Computed values

DD-PBE0 on HSE06 geometries gives zirconium incorporated on the aluminum sublattice paired with magnesium incorporated on the aluminum sublattice (ZrAl–MgAl) in wurtzite AlN (charge +1, spin 1/2, about Cs symmetry, nucleus: N with 4 Al at 1.89 Å, 2.89 Å from the atom with the most spin, mean of 2 alike) an isotropic ¹⁴N hyperfine coupling a of 2.57 MHz, an axial ¹⁴N hyperfine coupling b (A∥ = a + 2b) of 3.43 MHz, a quadrupole coupling eQVzz/h of ¹⁴N of 0.40 MHz and a net spin on the atom (in its Voronoi cell) of 0.061 electrons.
DD-PBE0 on HSE06 geometries gives manganese incorporated on the gallium sublattice paired with magnesium incorporated on the gallium sublattice (MnGa–MgGa) in wurtzite GaN (P6₃mc) (charge 0, spin 3/2, about Cs symmetry, nucleus: N with 1 Mn at 1.81 Å, 2 Ga at 1.97 to 1.98 Å and 1 Mg at 2.12 Å, 1.81 Å from the atom with the most spin) an isotropic ¹⁴N hyperfine coupling a of -3.38 MHz, an axial ¹⁴N hyperfine coupling b (A∥ = a + 2b) of -1.94 MHz, a quadrupole coupling eQVzz/h of ¹⁴N of 1.61 MHz and a net spin on the atom (in its Voronoi cell) of -0.071 electrons.
HSE06 gives nickel incorporated on the silicon sublattice (NiSi) in sinoite (Si₂N₂O) (charge +1, spin 5/2, about C1 symmetry, nucleus: N with 2 Si at 1.75 Å and 1 Ni at 1.89 Å, 1.89 Å from the atom with the most spin, mean of 2 alike) an isotropic ¹⁴N hyperfine coupling a of 12.4 MHz, an axial ¹⁴N hyperfine coupling b (A∥ = a + 2b) of 5.73 MHz, a quadrupole coupling eQVzz/h of ¹⁴N of 3.31 MHz, a field-gradient asymmetry η of 0.17, a net spin on the atom (in its Voronoi cell) of 0.787 electrons and a net s spin on the atom (in its PAW sphere) of 0.030 electrons.
PBEsol on HSE06 geometries predicts that nitrogen incorporated on the oxygen sublattice paired with calcium incorporated on the aluminum sublattice (NO–CaAl) in α-Al₂O₃ (charge -1, spin 1/2, about C1 symmetry, nucleus: N with 3 Al at 1.86 to 1.96 Å and 1 Ca at 2.31 Å, part of the defect and with the most spin) has an isotropic ¹⁴N hyperfine coupling a of 17.4 MHz, an axial ¹⁴N hyperfine coupling b (A∥ = a + 2b) of 36.3 MHz, a quadrupole coupling eQVzz/h of ¹⁴N of 5.64 MHz and a net spin on the atom (in its Voronoi cell) of 0.788 electrons.
PBEsol on HSE06 geometries gives nitrogen incorporated on the oxygen sublattice paired with lithium incorporated on the zinc sublattice (NO–LiZn) in wurtzite ZnO (P6₃mc) (charge -1, spin 1/2, about C3v symmetry, nucleus: N with 3 Zn at 1.92 to 1.93 Å and 1 Li at 2.32 Å, part of the defect and with the most spin) an isotropic ¹⁴N hyperfine coupling a of 21.3 MHz, an axial ¹⁴N hyperfine coupling b (A∥ = a + 2b) of 33.4 MHz, a quadrupole coupling eQVzz/h of ¹⁴N of 4.55 MHz and a net spin on the atom (in its Voronoi cell) of 0.746 electrons.
HSE06 gives a nitrogen vacancy paired with beryllium incorporated on the boron sublattice (VN–BeB) in BN (F4̄3m) (charge -1, spin 1/2, about Cs symmetry, nucleus: N with 4 B at 1.54 to 1.57 Å, 4.08 Å from the atom with the most spin, mean of 2 alike) an isotropic ¹⁴N hyperfine coupling a of 9.98 MHz, an axial ¹⁴N hyperfine coupling b (A∥ = a + 2b) of 1.11 MHz, a quadrupole coupling eQVzz/h of ¹⁴N of 0.23 MHz, a field-gradient asymmetry η of 0.52, a net spin on the atom (in its Voronoi cell) of 0.021 electrons and a net s spin on the atom (in its PAW sphere) of 0.003 electrons.
PBEsol on HSE06 geometries predicts that C on Si's site next to Hf on Si's site in beta-Si3N4 (P63/m) (charge +1, spin 1/2, about C1 symmetry, nucleus: N with 2 Si at 1.70 to 1.71 Å and 1 Hf at 1.99 Å, 2.67 Å from the atom with the most spin) has an isotropic ¹⁴N hyperfine coupling a of 8.04 MHz, an axial ¹⁴N hyperfine coupling b (A∥ = a + 2b) of 7.91 MHz and a net spin on the atom (in its Voronoi cell) of 0.152 electrons.
HSE06 predicts that Mg on Ti's site next to N on O's site in anatase TiO2 (I41/amd) (charge 0, spin 1/2, about Cs symmetry, nucleus: N with 1 O at 1.36 Å and 2 Ti at 1.95 to 2.02 Å, part of the defect and with the most spin) has an isotropic ¹⁴N hyperfine coupling a of 25.9 MHz, an axial ¹⁴N hyperfine coupling b (A∥ = a + 2b) of 35.6 MHz, a net spin on the atom (in its Voronoi cell) of 0.676 electrons, a net s spin on the atom (in its PAW sphere) of 0.017 electrons and a net p spin on the atom (in its PAW sphere) of 0.457 electrons.
DD-PBE0 on HSE06 geometries gives tin incorporated on the gallium sublattice paired with nitrogen incorporated on the oxygen sublattice (SnGa–NO) in monoclinic Ga₂O₃ (charge +1, spin 1/2, on the Ga site with 6 O at a mean 2.00 Å and the O site with 3 Ga at a mean 1.87 Å, about Cs symmetry, nucleus: N with 2 Ga at 1.89 Å and 1 Sn at 2.05 Å, part of the defect and with the most spin) an isotropic ¹⁴N hyperfine coupling a of 34.6 MHz, an axial ¹⁴N hyperfine coupling b (A∥ = a + 2b) of 41.4 MHz, a quadrupole coupling eQVzz/h of ¹⁴N of 4.16 MHz and a net spin on the atom (in its Voronoi cell) of 0.882 electrons.
DD-PBE0 on HSE06 geometries gives N on O's site next to N on O's site in α-quartz GeO2 (P3121) (charge +1, spin 1/2, about C1 symmetry, nucleus: N with 1 N at 1.35 Å and 2 Ge at 1.95 to 1.96 Å, part of the defect and with the most spin) an isotropic ¹⁴N hyperfine coupling a of 33.2 MHz, an axial ¹⁴N hyperfine coupling b (A∥ = a + 2b) of 26.6 MHz, a quadrupole coupling eQVzz/h of ¹⁴N of 3.35 MHz and a net spin on the atom (in its Voronoi cell) of 0.494 electrons.
PBEsol on HSE06 geometries predicts that nitrogen incorporated on the oxygen sublattice paired with nitrogen incorporated on the oxygen sublattice (NO–NO) in hexagonal La₂O₃ (charge +2, spin 1, on the O site with 6 La at a mean 2.73 Å and the O site with 4 La at a mean 2.39 Å, about Cs symmetry, nucleus: N with 1 N at 1.26 Å and 3 La at 2.46 to 2.61 Å, part of the defect, 1.26 Å from the atom with the most spin) has an isotropic ¹⁴N hyperfine coupling a of 3.68 MHz, an axial ¹⁴N hyperfine coupling b (A∥ = a + 2b) of -9.35 MHz and a net spin on the atom (in its Voronoi cell) of 0.752 electrons.
DD-PBE0 on HSE06 geometries gives titanium incorporated on the hafnium sublattice paired with nitrogen incorporated on the oxygen sublattice (TiHf–NO) in baddeleyite-type HfO₂ (charge 0, spin 1/2, on the O site with 3 Hf at a mean 2.08 Å, about C1 symmetry, nucleus: N with 1 Ti at 1.95 Å and 2 Hf at 2.16 to 2.22 Å, part of the defect and with the most spin) (remark: this charge is never the stable one) an isotropic ¹⁴N hyperfine coupling a of 18.3 MHz, an axial ¹⁴N hyperfine coupling b (A∥ = a + 2b) of 36.1 MHz, a quadrupole coupling eQVzz/h of ¹⁴N of 6.05 MHz and a net spin on the atom (in its Voronoi cell) of 0.844 electrons.